We ran r2SCAN on Be2Ir3Si in P-3m1, trigonal and found that its formation enthalpy is -0.76 eV atom⁻¹.

When AgAlBeTe3 in Cm, monoclinic is calculated with r²SCAN+rVV10, the formation enthalpy is -0.39 eV atom⁻¹.

When C2TaTi in I41/amd, tetragonal (temperature: 1600) is calculated with PET-MAD corrected by r²SCAN, the thermal expansion anisotropy (α_max − α_min along the cell axes) from 300 K to 1600 K in MD with a DFT-corrected potential is 0.8 ppm/°C.

When Cd2ClFH2O2 in Pmc21, orthorhombic is calculated with r²SCAN+rVV10, the bulk elastic modulus is 37 GPa.

When hexagonal GST in P-3m1, trigonal is calculated with r²SCAN+D4, the interlayer sliding barrier is 1.99 meV Å⁻² and the interlayer sliding barrier (at the harder gap if there are two) is 1.99 meV Å⁻².

When the (1 0 0) face of GeO6Si2 in Pnma, orthorhombic (against: GaAs) is calculated with band alignment (HSE06, as a correction to r²SCAN), the conduction-band discontinuity ΔEC with respect to GaAs (HSE06 hybrid functional) is 0.29 eV, the HSE06 valence band offset (hole barrier) from GaAs is 4.31 eV and the HSE06 limiting barrier height for carriers from GaAs is 0.29 eV.

When CsGaSe3 in P21/c, monoclinic is calculated with r²SCAN+rVV10, the elastic shear modulus is 7 GPa and the E is 19 GPa.

We ran r2SCAN on IrLiSi2 in Cmcm, orthorhombic and found that its formation enthalpy is -0.55 eV atom⁻¹.

We ran r2SCAN on SSc2Se2 in Fddd, orthorhombic and found that its mass per unit volume is 4.00 g/cm^3, its decomposition energy (negative if stable) is 5 meV atom⁻¹ and its E_coh is 5.25 eV atom⁻¹.

When F7GaPb in P21, monoclinic is calculated with r²SCAN+rVV10, the bulk elastic modulus is 68 GPa.

We ran r2SCAN on ErTa7O19 in P-6c2 and found that its V/N is 12.3 Å3/atom.

When the (021) surface of YSnI5 in C2/m is calculated with r2SCAN, the specific surface energy is 0.06 J/m².

When MgN2W in P-6m2, hexagonal is calculated with r2SCAN, the V/N is 9.7 Å3/atom.

We ran r2SCAN on Al6Cu7InO14 in R-3, rhombohedral and found that its elastic shear modulus is 78 GPa and its E is 204 GPa.

When As5In7Te3 in R3m, rhombohedral is calculated with the study of doping limits (r²SCAN+rVV10, against HSE06's band edges), the p-type doping limit above the VBM is 0.86 eV and the depth of the n-type pinning level below the bottom of the conduction band is -0.45 eV.

When GdGe15NO47Ti16 in P1, triclinic is calculated with r²SCAN+U+rVV10, the V/N is 13.5 Å3/atom.

We ran r²SCAN+rVV10 on AgLiS3Si in P21/c, monoclinic and found that its formation enthalpy is -0.83 eV atom⁻¹.

We ran the study of adsorption in HSE06+D4 (starting from r²SCAN's structures) on the (0 0 1) face of C9GeInMg4Mo6Ta6 in Cm, monoclinic and found that its HSE06+D4 adsorption energy of carbon is 3.13 eV.

When Ce2O7Rh2 in Fd-3m, cubic is calculated with r2SCAN, the formation enthalpy is -2.36 eV atom⁻¹.

When NbPd2Pt in Pmmn, orthorhombic is calculated with r2SCAN, the mass per unit volume is 13.47 g/cm^3, the decomposition energy (negative if stable) is 6 meV atom⁻¹, the E_coh is 5.63 eV atom⁻¹ and the DOS at EF is 0.54 per eV per atom.

We ran r2SCAN on the (1 0 0) face of GeLa2Pt in P21/m, monoclinic and found that its workfunction is 2.56 eV.

We ran r2SCAN on the (102) surface of CaPd2As2 in I4/mmm and found that its workfunction is 3.66 eV.

We ran r2SCAN on the (100) surface of Li3ScAl2C3 in Imm2 and found that its ionisation energy is 3.16 eV.

When MgMo2O6 in P42/mnm, tetragonal is calculated with HSE06, the calculated band gap is 2.23 eV.